Mn3Fe4 [R3], Pt_Fe center (site 2 of 2), substituted fraction x = 1/20 / HSE (remark: doubtful: this method may have relaxed the cell to another structure than the given one) / substitution energy: -1.5 eV
La2H2Cl3I [P3m1], Br_Cl center (site 2 of 3), substituted fraction x = 1/12 / r2SCAN+D3(BJ) / substitution energy: 0.4 eV
Mg4YCu [Cmmm], Al_Mg center (site 6 of 6), substituted fraction x = 1/32 / r2SCAN+rVV10 (remark: doubtful: it includes the strain energy of another functional's geometry) / substitution energy: -0.1 eV
SrIn2SnO6 [R3], Rb_Sr center, substituted fraction x = 1/4 / SevenNet-l3i5+D3(BJ) (machine-learned potential) / substitution energy: 4.6 eV